| Formula | Space group | System | Functional | Remark | Result |
|---|---|---|---|---|---|
| aqueous half-reaction [Co(C3H4N2)(H2O)5]³⁺ + e⁻ ⇌ [Co(C3H4N2)(H2O)5]²⁺ | - | ligand, in any protonation state: pyrazole | ωB97M-V/C-PCM//B3LYP-D4 with no outer waters and a literature proton hydration energy | the same calculation in ωB97M-V/SMD missed its lab check | standard reduction potential vs SHE 3.22 V |
| gas-phase dissociative ionization e⁻ + MoCp2(NH2)2 → MoCp(NH2)2⁺ + Cp + 2 e⁻ | - | - | B2GP-PLYP-D3(BJ)//ωB97X-D3(BJ) | not checked against measurements; a ground state's spin is unsure | thermochemical threshold energy at 0 K 8.58 eV |
| wurtzite Al0.67Sc0.33N with Ga on 16.7% of the cation sites | - | (0001) film at +1% biaxial strain, one quasi-random Al24Sc16Ga8N48 cell, uniform polarization reversal through the layered hexagonal structure | PBEsol | the same calculation in r2SCAN+rVV10 missed its lab check; real films switch at far lower fields | intrinsic coercive field from the path's steepest slope (forward) 17.2 MV/cm; intrinsic coercive field from the path's steepest slope (backward) 17.1 MV/cm |
| Nb(110) at zero adsorbate coverage | - | etch step ClF3(g) → Cl (on 3 Nb) + 3 F (each on 3 Nb) (ClF3 breaking its Cl-F bond), surface area of 1.23 nm² per cell | RPBE//r2SCAN+rVV10 | not checked against measurements | reaction energy (from the separated reactants to the product) -13.42 eV |
| β-gallium(III) oxide | C2/m | oxygen divacancy, 3-fold Ga-coordinated O site (mean distance 1.91 Å) and 3-fold Ga-coordinated O site (mean distance 1.87 Å), total magnetic moment 0 μB for q = +2 and 1 μB for q = +1 | HISS | one charge is never the lowest (negative U); from an extrapolated curve; such barriers missed their lab check, and real ones can be far lower | classical capture barrier from the configuration-coordinate curves (electron capture at charge +2) 0.00 eV; Marcus capture barrier (electron capture at charge +2) 0.00 eV |
| initially bare TiN(100), then modified (N replaced by 3 F: 5.6 per nm²) | - | recoil ejection of F from the surface, F atom 0.02 Å below the topmost atom, with 1 F-Ti bond to the surface, 8.328 eV recoil along the outward surface normal, 0.71 nm² cell, 0 K, single trajectory | r2SCAN molecular dynamics | the fragment may still share charge with the slab where its flight was stopped | magnetic moment within the F's atomic spheres (at 54.48 fs) 0.35 μB; magnetic moment within the F's atomic spheres (at 66.41 fs) 0.39 μB |
| Cu2Al3 | P-3m1 | - | RPBE + Boltzmann transport | the same calculation in r2SCAN missed its lab check | phonon-limited resistivity at 673 K (along a) 19.8 μΩ cm; phonon-limited resistivity at 673 K (along c) 23.9 μΩ cm; phonon-limited resistivity at 673 K (averaged over directions) 21.0 μΩ cm |
| aqueous-phase scission of the Si-C linkage by HF2⁻ in the SiF3-CH3 cluster representing an organosilicate low-κ dielectric | - | 1 further explicit water, etchant at 1 mol/L, associative path | PBE0-D3(BJ)/SMD//B3LYP-D4 | this method missed its lab check; with so few waters the separated reactants lie too high, so the etchant seems too reactive | Gibbs energy of the reactant complex relative to the separated reactants (25 °C) 32.4 kJ/mol; Gibbs energy of the first transition state relative to the separated reactants (Si-F forms and H transfer, 25 °C) 35.9 kJ/mol; Gibbs energy of the intermediate relative to the separated reactants (adduct, 25 °C) 9.3 kJ/mol; Gibbs energy of the second transition state relative to the separated reactants (Si-F forms, Si-C breaks and 2 H transfers, 25 °C) 131.1 kJ/mol; Gibbs energy of the product complex relative to the separated reactants (25 °C) -102.7 kJ/mol |
| gas-phase dissociation Ta(NtBu)Br⁻ → Ta(NtBu)⁻ + Br | - | - | ωB97M-V//ωB97X-D3(BJ) | not checked against measurements | dissociation energy at 0 K 5.21 eV |
| bare Mo(110) | - | inhibitor layer of 1,3-diisopropylimidazol-2-ylidene (bound by IiPr → C9H15N2* + ½ H2), 1.54 nm² cell | optB88-vdW//r2SCAN+rVV10 | r2SCAN+rVV10 missed its lab check on layers' densities and losses; its electronic state is in doubt | reaction energy per added molecule (from 2 to 2.6 per nm²) 0.98 eV |
| m-zirconium dioxide | - | Sb replacing Zr, defect charge of +1 | PBEsol | - | distance from Sb to O (the nearest O) 1.99 Å; stretching force constant between Sb and O (the nearest O) 9.6 eV/Å²; distance from Sb to O (the 2nd nearest O) 2.00 Å; stretching force constant between Sb and O (the 2nd nearest O) 9.0 eV/Å²; distance from Sb to O (the 3rd to 4th nearest O) 2.06 Å; stretching force constant between Sb and O (the 3rd to 4th nearest O) 6.2 eV/Å² |
| HCl on chlorinated m-HfO2(-111) with 2.3 on-top and 6.9 bridge-bonded Cl per nm² | - | molecular adsorption, coverage 0.76 nm⁻² | HSE06-D3//r2SCAN+rVV10 | not checked against measurements | adsorption energy (negative if bound) -0.32 eV |